In2PAs [P3m1] (-1.5% uniaxial strain along [0001]) was studied in mBJ, where its computed Eg^dir equals 1.154 eV.